Calculated properties

compound, system, method, length of lattice vector a [Å], cell parameter along the b axis [Å], distance between the outermost atomic planes [Å], "doped-site bond distance d_avg, averaged over the 4 nearest neighbours [Å]", per-atom area change ΔA/A0 [%]
ordered In₀.₅Ga₀.₅Se, "substitutional Zn impurity at the In site in a sheet, 1 out of 8", r²SCAN, 3.896, 10.39, 3.315, 2.494, -1.438